r²SCAN ΔSCF run on low-density non-crystalline InGaZnO4 (mass density 5.53 g/cm³), In atom (with a share of the trapped electrons; neighbours O at 2.13, 2.18, 2.24 and 2.26 Å; nearest metal In at 2.81 Å; 3.74 Å from the defect) at interstitial H (charge -1; as a hydroxyl; nearest metals Zn at 2.3 Å, In at 2.5 Å, In at 2.6 Å, In at 3.0 Å and Ga at 3.5 Å) (remark: not checked against measurements; a learned potential made the glass; metals trap two of the electrons, and in HSE06 such forms are almost never as stable as charge +1; includes a lasting rearrangement of the glass; without the cell's charged background, about 0.2 eV higher per unit of positive charge) finished: In 3d chemical shift in binding energy, referenced to the average of all In sites in the defect-free film = -0.40 eV
HSE06 ΔSCF on r²SCAN geometries run on c-In2O3, Li-on-In substitution, charge -2, on the In site with 6 O at 2.13 to 2.23 Å, atom: In with 6 O at 2.12 to 2.23 Å, 3.4 Å from the defect (remark: such values missed their lab check, which had only other elements) finished: indium 3d core-electron binding energy minus its value at the same site in the defect-free lattice = -0.89 eV, In 3d XPS chemical shift vs. the mean of all indium sites in the defect-free crystal = -0.93 eV
LAK ΔSCF on r²SCAN geometries run on non-crystalline In-Ga oxide of metal composition In:Ga = 3:1, In atom (neighbours O at 2.15, 2.16, 2.18, 2.22, 2.22 and 2.27 Å; nearest metal In at 3.25 Å; 2.56 Å from the defect) at interstitial H (charge +1; as a hydroxyl; nearest metals In at 2.5 Å, In at 2.6 Å, In at 2.8 Å, In at 2.9 Å and In at 2.9 Å) (remark: not checked against measurements; a learned potential made the glass; without the cell's charged background, about 0.2 eV higher per unit of positive charge) finished: In 3d chemical shift in binding energy, referenced to the average of all In sites in the defect-free film = 0.28 eV
r²SCAN ΔSCF run on amorphous indium gallium zinc oxide with an atomic ratio of In:Ga:Zn = 3:1:2, In atom (with a share of the trapped electrons; neighbours O at 2.24, 2.24, 2.26, 2.26 and 2.30 Å; nearest metal In at 3.07 Å; 1.87 Å from the defect) at an O vacancy (charge 0; the missing O was bonded to 3 In; nearest metals In at 1.3 Å, In at 1.9 Å, In at 2.6 Å, In at 3.6 Å and Zn at 3.8 Å) (remark: not checked against measurements; a learned potential made the glass) finished: In 3d chemical shift in binding energy, referenced to the average of all In sites in the defect-free film = -0.21 eV
r²SCAN ΔSCF run on amorphous In-Ga-Zn oxide (In:Ga:Zn = 2:1:1), In atom (with a share of the trapped electrons; neighbours O at 2.11, 2.18, 2.18 and 2.30 Å; nearest metal In at 2.89 Å; 2.71 Å from the defect) at interstitial H (charge -1; as a hydroxyl; nearest metals Ga at 2.4 Å, Ga at 2.7 Å, In at 2.7 Å, Ga at 2.8 Å and Ga at 3.1 Å) (remark: not checked against measurements; a learned potential made the glass; the structure isn't a minimum in HSE06; it may ionize in a larger cell; metals trap two of the electrons, and in HSE06 such forms are almost never as stable as charge +1; without the cell's charged background, about 0.2 eV higher per unit of positive charge) finished: In 3d chemical shift in binding energy, referenced to the average of all In sites in the defect-free film = -0.34 eV
LAK ΔSCF on r²SCAN geometries run on amorphous indium gallium zinc oxide with an atomic ratio of In:Ga:Zn = 4:1:1, In atom (neighbours O at 2.13, 2.17, 2.18, 2.23, 2.24 and 2.30 Å; nearest metal In at 3.17 Å), quenched structure 2, no defects (remark: not checked against measurements; a learned potential made the glass) finished: In 3d chemical shift in binding energy, referenced to the average of all In sites in the defect-free film = 0.05 eV
r²SCAN ΔSCF run on amorphous In-Ga-Zn oxide (In:Ga:Zn = 1:2:1), In atom (neighbours O at 2.14, 2.27, 2.28, 2.33 and 2.33 Å; H at 1.79 and 2.40 Å; nearest metal Ga at 3.05 Å; 1.79 Å from the defect) at an O vacancy holding two H (charge 0; as two H on metals; the missing O was bonded to 1 In, 2 Ga and 1 Zn; nearest metals Zn at 1.9 Å, Ga at 2.0 Å, In at 2.2 Å, Ga at 3.0 Å and Ga at 3.2 Å) (remark: not checked against measurements; a learned potential made the glass; includes a lasting rearrangement of the glass) finished: In 3d chemical shift in binding energy, referenced to the average of all In sites in the defect-free film = -0.15 eV
LAK ΔSCF on r²SCAN geometries run on amorphous indium gallium zinc oxide with an atomic ratio of In:Ga:Zn = 3:1:1, In atom (with a share of the trapped electrons; neighbours O at 2.15, 2.21, 2.27 and 2.28 Å; nearest metal In at 2.80 Å; 1.74 Å from the defect) at an O vacancy (charge 0; the missing O was bonded to 3 In; nearest metals In at 1.7 Å, In at 2.0 Å, In at 2.6 Å, Zn at 3.3 Å and In at 3.6 Å) (remark: not checked against measurements; a learned potential made the glass) finished: In 3d chemical shift in binding energy, referenced to the average of all In sites in the defect-free film = -0.25 eV